* ZnHg3S4 [I-42m], temperature: 300: DFT-r2SCAN lattice thermal conductivity in its best direction at 300 K by the Boltzmann equation in r2SCAN 0.62 W/(m K), mean lattice thermal conductivity with one isotope of each element at 300 K by the Boltzmann equation in r2SCAN 0.60 W/(m K), share of the heat-carrying phonons' scattering that is by four-phonon collisions at 300 K by the Boltzmann equation in r2SCAN 37.7 %, free path beyond which half of the heat is carried at 300 K by the Boltzmann equation in r2SCAN 13.5 nm, lattice thermal conductivity along a at 300 K by the Boltzmann equation in r2SCAN 0.62 W/(m K), lattice thermal conductivity along b at 300 K by the Boltzmann equation in r2SCAN 0.62 W/(m K)
* MgPtO3 [C2/m]: DFT-r2SCAN lattice thermal conductivity in its best direction at 300 K by the Boltzmann equation in r2SCAN 13.80 W/(m K)
* Sn2InAuZn2Te8 [P-4], temperature: 300: DFT-r2SCAN lattice thermal conductivity in its best direction at 300 K by the Boltzmann equation in r2SCAN 0.88 W/(m K), mean lattice thermal conductivity with one isotope of each element at 300 K by the Boltzmann equation in r2SCAN 0.84 W/(m K), share of the heat-carrying phonons' scattering that is by four-phonon collisions at 300 K by the Boltzmann equation in r2SCAN 19.9 %, free path beyond which half of the heat is carried at 300 K by the Boltzmann equation in r2SCAN 34.7 nm, lattice thermal conductivity along a at 300 K by the Boltzmann equation in r2SCAN 0.88 W/(m K), lattice thermal conductivity along b at 300 K by the Boltzmann equation in r2SCAN 0.88 W/(m K)
* Zn2CaSrO4 [P21/c], temperature: 300: DFT-r2SCAN lattice thermal conductivity in its best direction at 300 K by the Boltzmann equation in r2SCAN 3.30 W/(m K), mean lattice thermal conductivity with one isotope of each element at 300 K by the Boltzmann equation in r2SCAN 2.70 W/(m K), share of the heat-carrying phonons' scattering that is by four-phonon collisions at 300 K by the Boltzmann equation in r2SCAN 7.3 %, free path beyond which half of the heat is carried at 300 K by the Boltzmann equation in r2SCAN 14.2 nm, lattice thermal conductivity along a at 300 K by the Boltzmann equation in r2SCAN 3.28 W/(m K), lattice thermal conductivity along b at 300 K by the Boltzmann equation in r2SCAN 2.25 W/(m K)
* PdBe5Te6 [P42/mmc], temperature: 300: DFT-r2SCAN lattice thermal conductivity in its best direction at 300 K by the Boltzmann equation in r2SCAN 32.01 W/(m K), mean lattice thermal conductivity with one isotope of each element at 300 K by the Boltzmann equation in r2SCAN 31.24 W/(m K), share of the heat-carrying phonons' scattering that is by four-phonon collisions at 300 K by the Boltzmann equation in r2SCAN 7.8 %, free path beyond which half of the heat is carried at 300 K by the Boltzmann equation in r2SCAN 86.7 nm, lattice thermal conductivity along a at 300 K by the Boltzmann equation in r2SCAN 32.01 W/(m K), lattice thermal conductivity along b at 300 K by the Boltzmann equation in r2SCAN 32.01 W/(m K)
* ringwoodite (Mg2SiO4), temperature: 300, grain: 20: DFT-r2SCAN lattice thermal conductivity in its best direction at 300 K by the Boltzmann equation in r2SCAN 33.38 W/(m K), mean lattice thermal conductivity with one isotope of each element at 300 K by the Boltzmann equation in r2SCAN 34.60 W/(m K), share of the heat-carrying phonons' scattering that is by four-phonon collisions at 300 K by the Boltzmann equation in r2SCAN 3.5 %, free path beyond which half of the heat is carried at 300 K by the Boltzmann equation in r2SCAN 61.3 nm, lattice thermal conductivity along a at 300 K by the Boltzmann equation in r2SCAN 33.38 W/(m K), lattice thermal conductivity along b at 300 K by the Boltzmann equation in r2SCAN 33.38 W/(m K); vs observed: Mg2SiO4 (forsterite, Pnma): thermal conductivity = 5.03 W/(m K) (293 K)
* Al2FeCsF9 [C2/c], temperature: 300: DFT-r2SCAN (remark: without scattering by spins) lattice thermal conductivity in its best direction at 300 K by the Boltzmann equation in r2SCAN 2.93 W/(m K), mean lattice thermal conductivity with one isotope of each element at 300 K by the Boltzmann equation in r2SCAN 2.45 W/(m K), lattice thermal conductivity along a at 300 K by the Boltzmann equation in r2SCAN 1.98 W/(m K), lattice thermal conductivity along b at 300 K by the Boltzmann equation in r2SCAN 2.46 W/(m K), lattice thermal conductivity along c at 300 K by the Boltzmann equation in r2SCAN 2.93 W/(m K)
* Cu2Mg2Hg3CdGa2Te10 [C2], temperature: 300: r2SCAN+rVV10 lattice thermal conductivity in its best direction at 300 K by the Boltzmann equation in r2SCAN 0.87 W/(m K), mean lattice thermal conductivity with one isotope of each element at 300 K by the Boltzmann equation in r2SCAN 0.69 W/(m K), share of the heat-carrying phonons' scattering that is by four-phonon collisions in r2SCAN with dispersion forces at 300 K 35 %, free path beyond which half of the heat is carried at 300 K by the Boltzmann equation in r2SCAN 6.3 nm, lattice thermal conductivity along a at 300 K by the Boltzmann equation in r2SCAN 0.79 W/(m K), lattice thermal conductivity along b at 300 K by the Boltzmann equation in r2SCAN 0.35 W/(m K)
* chalcopyrite ZnGeN2, temperature: 300, grain: 20: DFT-r2SCAN lattice thermal conductivity in its best direction at 300 K by the Boltzmann equation in r2SCAN 69.26 W/(m K), mean lattice thermal conductivity with one isotope of each element at 300 K by the Boltzmann equation in r2SCAN 70.04 W/(m K), share of the heat-carrying phonons' scattering that is by four-phonon collisions at 300 K by the Boltzmann equation in r2SCAN 3.6 %, free path beyond which half of the heat is carried at 300 K by the Boltzmann equation in r2SCAN 318.8 nm, lattice thermal conductivity along a at 300 K by the Boltzmann equation in r2SCAN 61.54 W/(m K), lattice thermal conductivity along b at 300 K by the Boltzmann equation in r2SCAN 61.54 W/(m K)
* BaRb5CsSi8O20 [Pm], temperature: 300: DFT-r2SCAN lattice thermal conductivity in its best direction at 300 K by the Boltzmann equation in r2SCAN 0.54 W/(m K), mean lattice thermal conductivity with one isotope of each element at 300 K by the Boltzmann equation in r2SCAN 0.50 W/(m K), share of the heat-carrying phonons' scattering that is by four-phonon collisions at 300 K by the Boltzmann equation in r2SCAN 20.0 %, free path beyond which half of the heat is carried at 300 K by the Boltzmann equation in r2SCAN 1.4 nm, lattice thermal conductivity along a at 300 K by the Boltzmann equation in r2SCAN 0.49 W/(m K), lattice thermal conductivity along b at 300 K by the Boltzmann equation in r2SCAN 0.54 W/(m K)
* GaBe2LiSe4 [I-4], temperature: 300: r2SCAN+rVV10 lattice thermal conductivity in its best direction at 300 K by the Boltzmann equation in r2SCAN 19.82 W/(m K), mean lattice thermal conductivity with one isotope of each element at 300 K by the Boltzmann equation in r2SCAN 20.65 W/(m K), share of the heat-carrying phonons' scattering that is by four-phonon collisions at 300 K by the Boltzmann equation in r2SCAN 6.2 %, free path beyond which half of the heat is carried at 300 K by the Boltzmann equation in r2SCAN 142.6 nm, lattice thermal conductivity along a at 300 K by the Boltzmann equation in r2SCAN 19.82 W/(m K), lattice thermal conductivity along b at 300 K by the Boltzmann equation in r2SCAN 19.82 W/(m K)
* Al4CuSb3Te2 [I-4m2], temperature: 300: DFT-r2SCAN lattice thermal conductivity in its best direction at 300 K by the Boltzmann equation in r2SCAN 18.24 W/(m K), mean lattice thermal conductivity with one isotope of each element at 300 K by the Boltzmann equation in r2SCAN 15.79 W/(m K), share of the heat-carrying phonons' scattering that is by four-phonon collisions at 300 K by the Boltzmann equation in r2SCAN 18.7 %, free path beyond which half of the heat is carried at 300 K by the Boltzmann equation in r2SCAN 115.5 nm, lattice thermal conductivity along a at 300 K by the Boltzmann equation in r2SCAN 18.24 W/(m K), lattice thermal conductivity along b at 300 K by the Boltzmann equation in r2SCAN 18.24 W/(m K)